{"formula": "Zr2SnPtS8", "sg": "C2/m", "case": "+1.2% biaxial strain in the (100) plane", "xc": "GFN1-xTB (tight binding)", "computed smallest direct gap [eV]": 0.520}
{"formula": "LiBGeO4", "sg": "I-4, no. 82", "xc": "LDA", "computed smallest direct gap [eV]": 5.067}